Simulation summary

r2SCAN ΔSCF on r2SCAN+rVV10 geometries gives an N atom (in C4H12NSi; bonded to 2 C and Si) of the adsorbed product of the step Si-H* + SiH2(NEt2)2 → Si-SiH2(NEt2)* + HNEt2 on H-terminated Si0.5Ge0.5(100)-(2×1) (one H per dimer atom) (coverage 0.82 per nm²) (remark: not checked against measurements; one random arrangement of the alloy; the product may have lower forms) a core-level N 1s binding-energy shift (relative to N bonded to 2 C and Si in gaseous SiH2(NEt2)2) of -0.78 eV, an initial-state part of the N 1s shift (relative to N bonded to 2 C and Si in gaseous SiH2(NEt2)2) of 0.64 eV and a final-state (screening) part of the N 1s shift (relative to N bonded to 2 C and Si in gaseous SiH2(NEt2)2) of -1.42 eV.

PBEsol ΔSCF on HSE06 geometries predicts that an N atom (bonded to 4 Ga at 1.87 to 1.97 Å; 3.1 Å from the defect's centre; 1.7 Å into the GaN from the interface at the Ga face (0001) of GaN) at an N vacancy with added F (charge +2; 1.3 Å into the GaN from the interface at the Ga face (0001) of GaN) in a stack of Al2O3/GaN(0001) (remark: atoms' shifts narrowly missed their lab check; one small model of the interface; the glass has partly ordered) has a core-level N 1s binding-energy shift (relative to the mean line inside the GaN without the defect) of 0.83 eV, an initial-state part of the N 1s shift (relative to the mean line inside the GaN without the defect) of 0.69 eV and a final-state (screening) part of the N 1s shift (relative to the mean line inside the GaN without the defect) of 0.14 eV.

HSE06 ΔSCF on r2SCAN+rVV10 geometries gives an N atom (in C9H17HfN2; bonded to 2 C and Hf; one of 2 alike) of the adsorbed product of the step Si-H* + HfCp(NMe2)3 → Si-Hf(C5H5)(NMe2)2* + HNMe2 on Si(100)-(2×1) with the dangling bond of every dimer atom saturated by one H (coverage 0.85 per nm²) (remark: not checked against measurements; the product may have lower forms) a core-level N 1s binding-energy shift (relative to N bonded to 2 C and Hf in gaseous HfCp(NMe2)3, a mean over 3 such atoms) of -0.10 eV.

RPBE ΔSCF on r2SCAN+rVV10 geometries predicts that an N atom (bonded to 2 C and Hf, and to Al of the surface; one of 2 alike) of intact adsorbed Hf(NEtMe)4 on adsorbate-free Al (111) facet (coverage 0.69 per nm²) (remark: not checked against measurements) has a core-level N 1s binding-energy shift (relative to N bonded to 2 C and Hf in gaseous Hf(NEtMe)4, after adding the adsorbate-free surface's work function) of -0.03 eV.

r2SCAN ΔSCF on r2SCAN+rVV10 geometries gives an N atom (in C8H25N4Sn; bonded to 2 C and Sn; one of 2 alike) of reacted Sn(NMe2)4 (turned into C8H25N4Sn (with H from the slab, on Hf and O)) on hydroxylated monoclinic HfO2(-111), with 2.3 terminal OH, 2.3 bridging OH and 2.3 H2O per nm² (coverage 0.76 per nm²) (remark: not checked against measurements; other products may be lower) a core-level N 1s binding-energy shift (relative to N bonded to 2 C and Sn in gaseous Sn(NMe2)4) of -0.88 eV, an initial-state part of the N 1s shift (relative to N bonded to 2 C and Sn in gaseous Sn(NMe2)4) of -0.08 eV and a final-state (screening) part of the N 1s shift (relative to N bonded to 2 C and Sn in gaseous Sn(NMe2)4) of -0.80 eV.

r2SCAN ΔSCF on r2SCAN+rVV10 geometries predicts that an N atom (bonded to 2 C and Zr; one of 2 alike) of intact adsorbed ZrCp(NMe2)3 on Ru(0001) with one hcp-bound O atom per four top-layer Ru atoms (2×2 periodicity) (coverage 0.99 per nm²) (remark: not checked against measurements; the hole is probably overscreened in this small cell) has a core-level N 1s binding-energy shift (relative to N bonded to 2 C and Zr in gaseous ZrCp(NMe2)3, a mean over 3 such atoms, after adding the adsorbate-free surface's work function) of 0.05 eV and a final-state (screening) part of the N 1s shift (relative to N bonded to 2 C and Zr in gaseous ZrCp(NMe2)3, a mean over 3 such atoms, after adding the adsorbate-free surface's work function) of -1.48 eV.

r2SCAN ΔSCF predicts that the N-N pair (N(C)–N(C)) in 4H-CSi (4H polytype, charge 0, on the C site with 4 Si at 1.89 Å and the C site with 4 Si at 1.88 to 1.90 Å, atom: N with 4 Si at 1.82 to 2.02 Å, part of the defect) (remark: such values missed their lab check) has a core-level N 1s binding-energy shift (relative to N on C's site at charge +1) of -1.01 eV, an initial-state part of the N 1s shift (relative to N on C's site at charge +1) of -0.84 eV and a final-state (screening) part of the N 1s shift (relative to N on C's site at charge +1) of -0.17 eV.

PBEsol ΔSCF on r2SCAN+rVV10 geometries predicts that an N atom (in C10H31N5Ta, which has no bond to the surface; bonded to 2 C and Ta; one of 4 alike) of reacted Ta(NMe2)5 (turned into C10H31N5Ta (with H from the slab, with no bond to the surface)) on (0001) face of beta-Si3N4 bearing 6.0 OH and 6.0 NH species per square nanometre (coverage 0.67 per nm²) (remark: not checked against measurements; the surface is metastable, as it has a lower form; other products may be lower) has a core-level N 1s binding-energy shift (relative to N bonded to 2 C and Ta in gaseous Ta(NMe2)5, a mean over 5 such atoms) of 1.53 eV.

RPBE ΔSCF on r2SCAN+rVV10 geometries gives an N atom (in C2H6N; bonded to 2 C, and to 2 Cu of the surface) of reacted Sn(NMe2)4 (split into C6H18N3Sn (on Cu) and C2H6N (on Cu)) on bare Cu(100) (coverage 0.99 per nm²) (remark: not checked against measurements; other products may be lower) a core-level N 1s binding-energy shift (relative to N bonded to 2 C and Sn in gaseous Sn(NMe2)4, after adding the adsorbate-free surface's work function) of -1.21 eV.

PBEsol ΔSCF on HSE06 geometries predicts that an N atom (bonded to 3 Si at 1.72 to 1.79 Å; 3.2 Å from the defect's centre; 0.9 Å into the amorphous SiO2 from the interface) at an N vacancy with added Cl (charge +2; 1.9 Å into the amorphous SiO2 from the interface) in a stack of SiO2-covered Si3N4 (remark: atoms' shifts narrowly missed their lab check; one small model of the interface; atoms move off their sites; includes this model's interface dipole) has a core-level N 1s binding-energy shift (relative to the mean line inside the amorphous Si3N4 without the defect) of 2.22 eV, an initial-state part of the N 1s shift (relative to the mean line inside the amorphous Si3N4 without the defect) of 1.99 eV and a final-state (screening) part of the N 1s shift (relative to the mean line inside the amorphous Si3N4 without the defect) of 0.23 eV.

HSE06 ΔSCF gives an N atom (bonded to 3 Si at 1.71 to 1.83 Å; 4.8 Å from the defect's centre; 5.3 Å into the amorphous Si3N4 from the interface at the N face (000-1) of GaN) at an N vacancy (charge -1; 5.1 Å into the amorphous Si3N4 from the interface at the Ga face (0001) of GaN) in a stack of GaN with Si3N4 films on its polar faces (remark: atoms' shifts narrowly missed their lab check; one small model of the interface; includes a wider rearrangement of the stack; atoms move off their sites; a lower structure may be missing) a core-level N 1s binding-energy shift (relative to the same atom without the defect) of -0.46 eV.

PBEsol ΔSCF on r2SCAN+rVV10 geometries predicts that an N atom (bonded to 2 C, and to Si of the surface) of intact adsorbed 1,2,4-triazole on amorphous SiO2 with 4.1 F per nm² (coverage 0.69 per nm²) (remark: not checked against measurements; one small patch, and a learned potential made the glass; the surface is metastable, as it has a lower form) has a core-level N 1s binding-energy shift (relative to N bonded to 2 C in gaseous triazole) of 1.43 eV.

r2SCAN ΔSCF on HSE06 geometries predicts that an N atom (bonded to 2 Si at 1.62 to 1.69 Å with an angle of 117°; 2.4 Å from the defect's centre; 3.9 Å into the amorphous Si3N4 from the interface at the N face (000-1) of Al0.25Ga0.75N) at interstitial H (charge -1; 5.4 Å into the amorphous Si3N4 from the interface at the N face (000-1) of Al0.25Ga0.75N) in a stack of Al0.25Ga0.75N with Si3N4 films on its polar faces (remark: atoms' shifts narrowly missed their lab check; one small model of the interface; includes a wider rearrangement of the stack; includes this model's interface dipole) has a core-level N 1s binding-energy shift (relative to the mean line inside the Al0.25Ga0.75N without the defect) of -2.57 eV.

RPBE ΔSCF on r2SCAN+rVV10 geometries gives an N atom (in C4H11NSi; bonded to 2 C and Si, and to Ir of the surface) of reacted SiH3(NEt2) (split into C4H11NSi (on Ir and O), OH (with O from the slab, with no bond to the surface) and H (on Ir)) on Ir(111) slab with a p(2×2) array of O adatoms in threefold fcc positions (¼ monolayer) (coverage 0.98 per nm²) (remark: not checked against measurements; other products may be lower) a core-level N 1s binding-energy shift (relative to N bonded to 2 C and Si in gaseous SiH3(NEt2), after adding the adsorbate-free surface's work function) of 0.01 eV.

RPBE ΔSCF on r2SCAN+rVV10 geometries predicts that an N atom (in C8H24N4Ta; bonded to 2 C and Ta; accepting an H bond from N; one of 4 alike) of the adsorbed product of the step N-H* + Ta(NMe2)5 → N-Ta(NMe2)4* + HNMe2 on (111)-oriented TiN with one NH on every N site of the next growth layer (coverage 1.08 per nm²) (remark: not checked against measurements; an idealized termination; the product may have lower forms; the hole is probably overscreened in this small cell) has a core-level N 1s binding-energy shift (relative to N bonded to 2 C and Ta in gaseous Ta(NMe2)5, a mean over 5 such atoms, after adding the adsorbate-free surface's work function) of -2.14 eV.

PBEsol ΔSCF on r2SCAN geometries gives the N-Be pair (N(B)–Be(B)) in hexagonal BN (at the measured lattice, charge -1, atom: N with 2 B at 1.40 Å and 1 Be at 1.54 Å, 1.5 Å from the defect) (remark: such values missed their lab check) a core-level N 1s binding-energy shift (relative to the perfect crystal) of -2.37 eV.

all-electron r2SCAN ΔSCF on r2SCAN+rVV10 geometries gives an N atom (bonded to 2 H and N; one of 2 alike) of gaseous hydrazine (N2H4) (isolated molecule) a core-level N 1s binding-energy shift (relative to N bonded to 3 H in gaseous NH3) of 0.43 eV.

PBEsol ΔSCF on r2SCAN geometries predicts that the Ti-N pair (Ti(Hf)–N(O)) in ordered Hf0.5Zr0.5O2 [Pc, monoclinic] (polar orthorhombic phase, Hf and Zr in alternate (001) planes, charge +3, on the O site with 2 Hf at 2.04 to 2.13 Å and 1 Zr at 2.17 Å, atom: N with 2 O at 1.45 Å, 1 Ti at 1.98 Å and 1 Hf at 2.35 Å, part of the defect) (remark: such values missed their lab check) has a core-level N 1s binding-energy shift (relative to N on O's site at charge -1) of 6.13 eV.

PBEsol ΔSCF on r2SCAN+rVV10 geometries predicts that an N atom (bonded to 2 C and Sn, and to W of the surface; one of 2 alike) of intact adsorbed Sn(NMe2)4 on bare W(110) (coverage 0.88 per nm²) (remark: not checked against measurements; at best metastable, as a reacted form is lower) has a core-level N 1s binding-energy shift (relative to N bonded to 2 C and Sn in gaseous Sn(NMe2)4, after adding the adsorbate-free surface's work function) of -0.36 eV.

r2SCAN ΔSCF on r2SCAN+rVV10 geometries gives an N atom (bonded to 2 H and C, and to Al of the surface; donating an H bond to O) of intact adsorbed aniline on clean α-Al2O3(1-102) slab (coverage 0.82 per nm²) (remark: not checked against measurements) a core-level N 1s binding-energy shift (relative to N bonded to 2 H and C in gaseous aniline) of 0.56 eV, an initial-state part of the N 1s shift (relative to N bonded to 2 H and C in gaseous aniline) of 1.66 eV and a final-state (screening) part of the N 1s shift (relative to N bonded to 2 H and C in gaseous aniline) of -1.10 eV.

PBEsol ΔSCF on r2SCAN+rVV10 geometries predicts that an N atom (bonded to 3 C, and to Zn of the surface) of intact adsorbed (3-dimethylaminopropyl)dimethylindium on amorphous InGaZnO4 with 6.9 OH per nm² (coverage 0.86 per nm²) (remark: not checked against measurements; one small patch, and a learned potential made the glass; the surface is metastable, as it has a lower form; partly dissociated, with a bond stretched by over 18%; a bond of the surface opens) has a core-level N 1s binding-energy shift (relative to N bonded to 3 C and In in gaseous InMe2(dmp)) of -0.71 eV.

r2SCAN ΔSCF predicts that the N-Sc pair (N(i)–Sc(Al)) in wurtzite AlN (charge -3, atom: N with 5 Al at 1.91 to 2.03 Å, 1 Sc at 2.12 Å and 3 N at 2.28 to 2.33 Å, part of the defect) (remark: such values missed their lab check) has a core-level N 1s binding-energy shift (relative to the perfect crystal) of -3.90 eV, an initial-state part of the N 1s shift (relative to the perfect crystal) of -3.68 eV and a final-state (screening) part of the N 1s shift (relative to the perfect crystal) of -0.22 eV.

PBEsol ΔSCF on r2SCAN+rVV10 geometries predicts that an N atom (bonded to 2 C, and to Ti of the surface) of intact adsorbed pyridine on bare anatase TiO2(101) (coverage 0.86 per nm²) (remark: not checked against measurements) has a core-level N 1s binding-energy shift (relative to N bonded to 2 C in gaseous pyridine) of 0.50 eV.

HSE06 ΔSCF on r2SCAN+rVV10 geometries gives an N atom (in C8H25HfN4; bonded to 2 C and Hf; one of 3 alike) of reacted Hf(NMe2)4 (split into C6H18HfN3 (on O) and C2H7N (with H from the slab, with no bond to the surface)) on GaN(10-10), with one OH on each top Ga and one H on each top N (coverage 1.01 per nm²) (remark: not checked against measurements; other products may be lower) a core-level N 1s binding-energy shift (relative to N bonded to 2 C and Hf in gaseous Hf(NMe2)4) of -1.37 eV.